We ran r2SCAN+rVV10 on the reaction P-O + H2S → P-SH + H-O of one molecule with one P-O bond in phosphosilicate glass (PSG) with P:Si = 1:8 (Si₃₂P₄O₇₄ model) (at one 1.55 Å bond picked as typical, with the attacked P bonded to 4 O, and the leaving O to 1 P and 1 Si at an angle of 152° to the bond, in the product) (remark: the glass is a bond-switching model) and found that its distance between the attacked P and the leaving O is 2.80 Å, its distance between the attacked P and the S of the molecule is 2.04 Å, its interatomic distance between the reacting molecule's S and the migrating H is 4.45 Å and its O(leaving)–H(transferred) distance is 0.97 Å.